| Crystal | Symmetry | Case | Functional | Remark | ²⁹Si isotropic hf coupling (A_xx + A_yy + A_zz)/3 [MHz] | ²⁹Si anisotropic hyperfine parameter b (with A∥ = a + 2b) [MHz] |
|---|---|---|---|---|---|---|
| diamond cubic Si | #227 | pair made of a substitutional boron atom and a substitutional selenium atom, charge 0, spin 1/2, about Cs symmetry, nucleus: Si with 3 Si at 2.34 to 2.35 Å and 1 Se at 2.51 Å, 4.02 Å from the atom with the most spin | r²SCAN on HSE06 geometries | probably depends on the cell's size; the isotropic part lacks core polarization | -26.4 | -10.2 |
| 4H-SiC | P63mc | interstitial Si, 4H polytype, charge +1, spin 1/2, about C1 symmetry, nucleus: Si with 4 C at 1.87 to 1.89 Å, 2.93 Å from the atom with the most spin | DD-PBE0 on HSE06 geometries | this charge is never the stable one; probably depends on the cell's size; sensitive to the k-mesh; rough, as it's sensitive to the k-mesh; the isotropic part lacks core polarization | -40.8 | -1.20 |
| β-Si3N4 | - | pair made of magnesium incorporated on the silicon sublattice and silicon on the nitrogen site, charge -2, spin 1/2, on the N site with 3 Si at a mean 1.74 Å, about Cs symmetry, nucleus: Si with 4 N at 1.75 to 1.76 Å, 2.83 Å from the atom with the most spin | HSE06 hybrid DFT | the isotropic part lacks core polarization | 10.3 | -1.30 |
| α-quartz SiO2 | P3221 | Zr on Si's site next to interstitial O, charge -1, spin 1/2, about C1 symmetry, nucleus: Si with 5 O at 1.66 to 1.79 Å, 1.79 Å from the atom with the most spin | r²SCAN on HSE06 geometries | the isotropic part lacks core polarization | 37.2 | -1.13 |
| Si2N2O | Cmc21 | Cr on Si's site, charge -2, spin 2, about C1 symmetry, nucleus: Si with 1 O at 1.65 Å and 3 N at 1.65 to 1.76 Å, 3.22 Å from the atom with the most spin | DD-PBE0 on HSE06 geometries | the isotropic part lacks core polarization | -5.84 | -0.54 |
| zinc blende SiGe | - | niobium incorporated on the silicon sublattice, an ordered alloy, charge -1, spin 1, about Td symmetry, nucleus: Si with 4 Ge at 2.40 Å, 6.79 Å from the atom with the most spin, mean of 12 alike, the higher in isotropic coupling's size of 2 such | DD-PBE0 on HSE06 geometries | the isotropic part lacks core polarization | 0.61 | 0.05 |